r2SCAN meta-GGA gives Y2BeThO6 (space group No. 36) an energy of formation of -3.67 eV per atom.
r2SCAN+rVV10 predicts that KAuBr2 (space group No. 62) has a volume of 30.4 Å³ per atom.
r2SCAN meta-GGA predicts that EuCdPb (space group P63mc) has a bulk modulus of 41 GPa.
r2SCAN+rVV10 gives Na2MgSe2 (space group P21/c) a net moment of 0.00 μB per atom.
r2SCAN+rVV10 predicts that iodine pentoxide (I4O10) (space group No. 2) has a density of 4.79 g/cm³, an energy above competing phases of 77 meV/atom and a cohesive energy of 2.66 eV/atom. Experiment gives I4O10 (P21/c) a density of 4.98 g/cm³ (298 K).
r2SCAN+rVV10 predicts that K3BP2 (space group No. 166) has a computed band gap of 2.03 eV.
r2SCAN meta-GGA gives MnCoB8 (space group No. 10) a density of 4.62 g/cm³, an energy above competing phases of 47 meV/atom, a cohesive energy of 5.88 eV/atom and a states at Fermi level of 0.20 per eV per atom.
r2SCAN meta-GGA predicts that Cu2ZnGeS4 (space group P-42m) has a density of 4.41 g/cm³, an energy above competing phases of 14 meV/atom and a cohesive energy of 3.67 eV/atom. In experiments on Cu2ZnGeS4 (tetragonal), the density is 4.3561 g/cm³ (calculated from X-ray cell).